## As₂Au₃Cu₃ (space group Fmmm, no. 69)
r2SCAN results
mean separation ⟨d⟩ between gold and its 2 closest neighbors: 2.446 angstrom

## Cs2AgAuCd2Se4 (space group C2/m)
r2SCAN results
mean separation ⟨d⟩ between gold and its 2 closest neighbors: 2.431 angstrom
mean separation ⟨d⟩ between silver and its 2 closest neighbors: 2.493 angstrom

## AgAs₂AuO₄ (space group Pm, no. 6)
PBEsol results
mean separation ⟨d⟩ between gold and its 2 closest neighbors: 2.051 angstrom
mean separation ⟨d⟩ between silver and its 2 closest neighbors: 2.123 angstrom